Within BEEF-vdW, AlAs3Ga3Sb (space group #156) is found to have a volume of 25.6 Å³/atom. CaCoCu4O6 (space group #25) was studied in vdW-DF-cx, where its magnetic moment equals 0.21 μB/atom. Within HSE, Ti (space group Pm-3n) is found to have a bulk modulus of 101 GPa. When Ti (P63/mmc) is measured, the bulk modulus is 107.3 GPa (300 K). Ag2Al7Y3 (space group #166) was studied in vdW-DF2, where its volume equals 20.4 Å³/atom. Within r²SCAN, LaAg6Si2 (space group P4/mmm) is found to have a volume of 18.7 Å³/atom. Within GGA-PBEsol, As6Ga7Sb (space group #160) ((0001) plane strained biaxially by +1%) is found to have an energy relative to the unstrained cell of 1.947 meV/atom and a mean in-plane stress, positive in tension of 1.432 GPa. Within r2SCAN+rVV10, Pt2Se3 (space group R-3m) is found to have a density of 10.67 g/cm³, a mean distance to the nearest neighbour of 2.511 Å, a lattice constant a of 3.733 Å, a lattice constant c of 24.26 Å and a mean distance from the Pt site to its 6 nearest neighbours of 2.584 Å. Within r2SCAN+rVV10, GeI2O2Sn (space group #99) is found to have a density of states within about 0.2 eV of the Fermi level of 0.338 states/eV per atom. AgAlO2 (space group R3m) was studied in GGA-PBEsol, where its formation energy equals -1.60 eV/atom. Within r²SCAN, Ce2HfN2S2 (space group #139) is found to have a magnetic moment of 0.29 μB/atom. Within EAM (force field), Au2Ni (space group #139) is found to have a volume of 15.1 Å³/atom. Within M06-2X, BeCdHgS3 (space group #156) is found to have a calculated band gap of 4.28 eV. Within r²SCAN, GaNiSe2 (space group #115) (at 1.5 GPa) is found to have a change in volume of -1.887 %. Y2Ru2O7 (yttrium ruthenate) (space group #227) ((001) plane strained biaxially by -2%) was studied in r²SCAN (remark: doubtful), where its energy relative to the unstrained cell equals 11.32 meV/atom. Within r²SCAN, GeCl2F (space group I4/mmm) is found to have a formation energy of -1.27 eV/atom. Ba3Lu2O6 (space group #139) was studied in GGA-PBEsol, where its volume equals 17.6 Å³/atom.